crystal  symmetry  method  remark  maximum zone-center phonon frequency (no LO-TO splitting) [cm-1]
Pb2ScVO6  Amm2, #38  PBEsol  without LO-TO splitting  814